formula; symmetry; case; method; computed band-gap energy [eV]
HfSnPtSe6; R3; at 3 GPa; HSE12; 1.22
In3NAs2; P3m1; at 4 GPa; r²SCAN; 0.00